Al2Zn3Si3N8 (space group Pm), C substituting for N (C(N)) (site 7 of 8), 12.5% C by TASK -> density of states within about 0.4 eV of the Fermi level 0.119 states/eV per atom
Ta7Fe6 (space group R-3m), (10-11) surface, 8.4 Å film by r²SCAN -> density of states within about 0.2 eV of the Fermi level 0.889 states/eV per atom, spin polarisation near the Fermi level 0.71 %, largest spin moment on one atom 3.031 μB
Cs2PtCl4 (space group P4/mmm) by WC -> calculated widest gap near the Fermi level 2.070 eV, calculated gap between filled and empty levels 2.070 eV
Ir3TeS (space group R3) by HSE06 (remark: doubtful: it includes the strain energy of another functional's geometry) -> energy of mixing from Ir3Te2 and Ir3S2 in the R32 structure 21.64 meV/atom
Ba4Mg2RhCu (space group P-6m2), neutral Mg vacancy (next to 3 Rh), 32-atom cell, from the pure elements by r2SCAN+rVV10 (remark: doubtful) -> formation energy 0.7 eV
stannite HgCu2GeS4 (space group I-42m), Mn substituting for Cu (Mn(Cu)), 1 in 8 by PBEsol (remark: doubtful: the moment doesn't fit the electron count, so bands are partly filled on this k-mesh) -> net spin moment of the cell 4.37 μB, largest spin moment on one atom 3.725 μB
ZnHg2Te3 (space group P3m1), (11-20) facet, 6.7 Å film by HSE12s (remark: doubtful: it includes the strain energy of another functional's geometry) -> surface energy 0.2 J/m2
Hf4C2AsSe (space group P-6m2), (11-20) facet, 8.5 Å film by r2SCAN+SOC -> work function 3.8 eV
Sn4MnTe5 (space group I4) by PBEsol (remark: not the ground state) -> shear modulus (Hill average) 25.27 GPa, Young's modulus (Hill average) 63.75 GPa, elastic constant C11 110.2 GPa, elastic constant C12 25.59 GPa, elastic constant C13 6.72 GPa, elastic constant C33 104.4 GPa
ordered Sn0.6Ge0.4S0.4Se1.6 (space group P-3m1), Cl substituting for S (Cl(S)), 1 in 6 by vdW-DF-cx (remark: doubtful: it includes the strain energy of another functional's geometry) -> substitution energy -0.5 eV
Mg2CdSe2Te (space group Cmc21), (100) surface, 19.6 Å film by HSE06 -> surface energy 0.4 J/m2
Y6CSe5 (space group C2/m), (010) facet, 5.9 Å film by PET-OMat-S (machine-learned potential) -> surface energy 0.7 J/m2
TaMo2CN2 (space group P-6m2), (11-20) surface, 8.7 Å film by HSE06 (remark: doubtful: it includes the strain energy of another functional's geometry) -> surface energy 3.2 J/m2
Ge2O3 (space group R-3), two-dimensional crystal, 1 layer by mBEEF -> hole mass (harmonic mean over directions) 1.247 m_e
SnCd3Se4 (space group I-42m), (100) facet, 15.6 Å film by r²SCAN -> calculated band gap 0.2 eV
LuSbI6 (space group C2), two-dimensional crystal, 1 layer by HSE06+D3 -> electron affinity 3.3 eV